DD-RSH-CAM predicts that the Ni_Mg defect in tetragonal MgF2 (remark: this charge state isn't settled) has a distance from the Ni atom to its nearest neighbour, F (charge +2) of 1.73 Å, a displacement of the Ni atom from the lattice site (charge +2) of 0.01 Å, a distance from the Ni atom to its nearest neighbour, F (charge +1) of 1.88 Å, a displacement of the Ni atom from the lattice site (charge +1) of 0.00 Å, a distance from the Ni atom to its nearest neighbour, F (charge -1) of 2.10 Å and a displacement of the Ni atom from the lattice site (charge -1) of 0.00 Å.
DFT-r2SCAN gives the Ni_i defect in α-AlF3 (R-3c, no. 167) a distance from the Ni atom to its nearest neighbour, F (charge +2) of 2.01 Å, a distance from the Ni atom to its nearest neighbour, F (charge 0) of 1.87 Å, a distance from the Ni atom to its nearest neighbour, F (charge -1) of 1.81 Å and a distance from the Ni atom to its nearest neighbour, F (charge -2) of 1.98 Å.